formula  case  functional  remark  N Bader charge (ground state) [e]  N Bader charge (core-hole state, incl. hole charge) [e]  number of electrons gained by the adsorbate on core-hole formation from Bader analysis, which overestimates the charge transfer  spread of initial-state N 1s binding-energy shifts over like sites (maximum minus minimum) [eV]
(0001)-oriented β-Si₃N₄ with surface concentrations of 6.0 × 10¹⁴ NH₂/cm² and 6.0 × 10¹⁴ NH/cm²  N atom (in C8H20N3W; bonded to C and W; one of 2 alike) of the adsorbed product of the step N-W(NtBu)2(NMe2)* + NH3 → N-W(NtBu)2(NH2)* + HNMe2 (earlier: W(NtBu)2(NMe2)2 binds at N-H and loses NMe2 as HNMe2), coverage 0.67 per nm²  r2SCAN on r2SCAN+rVV10 geometries  the product may have lower forms  -1.24  -1.13  0.21  0.19